Computed values

We ran MS2 on NaAlSeS [C2] (remark: doubtful: it includes the strain energy of another functional's geometry) and found that its formation energy referenced to the C2/c phases of NaAlSe₂ and NaAlS₂ is 6.684 meV/atom.